Computed values

Calculations on Ga3AlP3As (space group Pmm2, No. 25) with DFT-PBEsol yield a mean atomic volume of 20.8 A^3/atom.

Calculations on Co2PdPt5 (space group I4/mmm, No. 139) (uniaxial strain ∥ [001]: +2.4%) with DFT-r2SCAN (remark: without LO-TO splitting) yield a highest Γ-point phonon frequency of 230 cm⁻¹.

Calculations on CdZn3STe3 (space group Amm2) with Stillinger-Weber (force field) yield a polycrystalline shear modulus in the Voigt-Reuss-Hill approximation of 24.84 GPa, an isotropic Young's modulus in the Voigt–Reuss–Hill (VRH) scheme of 65.30 GPa, a highest Γ-point phonon frequency of the simulation cell of 408.7 cm⁻¹, a Poisson's ratio (Voigt–Reuss–Hill average) of 0.315, a polycrystalline P-wave velocity of 4.094 km/s and a transverse sound velocity vt of the polycrystalline aggregate of 2.129 km/s.

With DFT-r2SCAN, we obtain for Li6AsSb (space group P-6m2) a directional harmonic mean hole mass ⟨1/mh*⟩⁻¹ of 0.439 m_e.

Calculations on Al2PSb (space group Pmc2_1, No. 26) (+1% (001) biaxial strain) with DFT-r2SCAN yield a calculated direct band gap of 1.150 eV.

With DFT-r2SCAN, we obtain for Ga3AlNAs3 (space group Pmm2, No. 25) a mean atomic volume of 19.1 A^3/atom.

With DFT-HSE06, we obtain for CsRb2At3 (space group P-3m1, No. 164) a calculated band gap Eg of 3.91 eV.

With DFT-HSE06, we obtain for BaMgAg2Al2 (space group P-3m1) a bulk modulus K of 49 GPa.

Calculations on Mn2AlSi (space group I4mm, No. 107) with PET-OMat-S (machine-learned potential) yield a formation enthalpy of -0.27 eV/atom.

Calculations on La2Zr2BiPb (space group Imma, No. 74) with r2SCAN+SOC (remark: doubtful: it includes the strain energy of another functional's geometry) yield a formation enthalpy of -0.63 eV/atom.

With DFT-HSE06, we obtain for Rb2NbMnF6 (space group Fm-3m, No. 225) a formation enthalpy of -2.72 eV/atom.

Calculations on NaLiCdO2 (space group C2/m) (+2.25% biaxial strain in the (001) plane) with DFT-HSE06 yield a calculated direct band gap of 2.397 eV, a total energy per atom referenced to zero strain of 5.185 meV/atom and a half-trace of the in-plane stress tensor (compression negative) of 2.753 GPa.

Calculations on HgZn3SeTe3 (space group R3m, No. 160) with Stillinger-Weber (force field) yield a lowest Γ-point phonon frequency excluding acoustic modes (imaginary reported as negative) of 35.65 cm⁻¹.

With DFT-PBEsol, we obtain for InAl2N3 (space group P3m1, No. 156) (remark: without LO-TO splitting) a highest Γ-point phonon frequency of 779 cm⁻¹.

With PBE0, we obtain for Mg3O2Se (space group Cc, No. 9) a calculated band gap Eg of 3.56 eV.

Calculations on ScRhGa5 (space group P4/mmm, No. 123) with HISS yield a lowest Γ-point phonon frequency excluding acoustic modes (imaginary reported as negative) of 97.87 cm⁻¹.

Calculations on Ga2Se2Te (space group I41md) (-3% uniaxial strain along [001]) with DFT-r2SCAN yield a total energy per atom referenced to zero strain of 3.489 meV/atom and a uniaxial stress σ (positive in tension) of -1.288 GPa.

Calculations on AgTl2AsTe2 (space group I-4m2, No. 119) with HSE12s yield a DOS within ~0.2 eV of EF of 0.033 states/eV per atom.

Calculations on RuSe2 (space group C2/m, No. 12) ([001], [010] shear strain component = +2.4%) with PBEsol+DMFT yield a largest screened d-shell local moment in the paramagnetic phase of 0.036 μ_B and an instantaneous d-shell moment (maximum over sites) of 1.496 μ_B.

Calculations on Ba2AuSb (space group Fm-3m, No. 225) with PET-OMAD-S (machine-learned potential) yield a formation enthalpy of -0.88 eV/atom.

With PET-OMat-S (machine-learned potential), we obtain for Ti3Cu2 (space group I4/mmm) a mean atomic volume of 14.9 A^3/atom.

With vdW-DF-cx, we obtain for Co5Ir (space group C2/m, No. 12) (remark: doubtful: it includes the strain energy of another functional's geometry) a formation enthalpy of 0.05 eV/atom.

Calculations on CuAgBr2 (space group P-4m2, No. 115) with DFT-PBEsol (remark: doubtful: the cell and its end members may not have kept one structure) yield a ΔH_mix relative to CuBr (F-43m) and AgBr (F-43m) of 5.290 meV/atom.

With PET-OMAD-S (machine-learned potential), we obtain for MoPt3 (space group P4/mmm, No. 123) (remark: without LO-TO splitting) a highest Γ-point phonon frequency of 235 cm⁻¹.